DFT results

Within DFT-PBE, CsTlF3 in Fm-3m is found to have a mean atomic volume of 23.1 Å³ per atom.